Fe9ZnGe2 (I4/mmm) by DFT (r2SCAN) -> ħω_p (intraband, unscreened) 5.33 eV, minimum unscreened plasma energy over polarizations 5.12 eV, lowest plasmon frequency 18.15 eV, plasmonic figure of merit −ε′/ε″ at 633 nm 0.19, solar-weighted absorptance of an optically thick sample 38 %, light transmittance τv of a 10 nm layer 26 %
Mn4Ta3Ti (P4/mmm, #123) by DFT (r2SCAN) -> ħω_p (intraband, unscreened) 4.75 eV, minimum unscreened plasma energy over polarizations 4.62 eV, lowest plasmon frequency 21.93 eV, solar-weighted absorptance of an optically thick sample 44 %, light transmittance τv of a 10 nm layer 11 %, width of the hyperbolic region 0.00 eV
Ga3Rh4Si (I4/mmm, #139) by DFT (r2SCAN) -> ħω_p (intraband, unscreened) 5.90 eV, minimum unscreened plasma energy over polarizations 5.06 eV, lowest plasmon frequency 19.95 eV, solar-weighted absorptance of an optically thick sample 43 %, light transmittance τv of a 10 nm layer 30 %, width of the hyperbolic region 0.00 eV
Rh2Y3Si4 (C2/m, #12) by DFT (r2SCAN) -> ħω_p (intraband, unscreened) 2.88 eV, minimum unscreened plasma energy over polarizations 2.15 eV, lowest plasmon frequency 16.37 eV, solar-weighted absorptance of an optically thick sample 48 %, light transmittance τv of a 10 nm layer 30 %, width of the hyperbolic region 0.00 eV